Calculated properties

- cubic indium sesquioxide, N–Si complex (N_{O}–Si_{In}), charge +4, C1 symmetry, atom: the defect's N, with 2 O and 1 Si as neighbours: DFT (r2SCAN) (remark: the defect has a further local mode, which wasn't calculated) on-site IFC along the stiffest principal axis (rest of the lattice fixed) 37.6 eV/Å², intermediate principal value of the onsite force-constant tensor Φii (all other atoms clamped) 17.2 eV/Å², lowest eigenvalue of the single-atom Hessian (all other atoms frozen) 14.1 eV/Å²
- beta-gallia (C2/m), Mg–N complex (Mg_{Ga}–N_{O}), charge +3, at a 6-fold site of Ga and a 3-fold site of O, C1 symmetry, atom: the defect's N, with 2 O and 1 Ga as neighbours: DFT (r2SCAN) on-site IFC along the stiffest principal axis (rest of the lattice fixed) 40.5 eV/Å², intermediate principal value of the onsite force-constant tensor Φii (all other atoms clamped) 32.2 eV/Å², lowest eigenvalue of the single-atom Hessian (all other atoms frozen) 7.29 eV/Å²
- HfO2 (Pca21), C on O's site next to N on O's site, charge +3, at a 3-fold site of O, C1 symmetry, atom: the defect's C, with 1 N, 1 O and 3 Hf as neighbours: DFT (r2SCAN) (remark: the structure may be metastable in r2SCAN) on-site IFC along the stiffest principal axis (rest of the lattice fixed) 64.6 eV/Å², intermediate principal value of the onsite force-constant tensor Φii (all other atoms clamped) 21.2 eV/Å², lowest eigenvalue of the single-atom Hessian (all other atoms frozen) 7.95 eV/Å²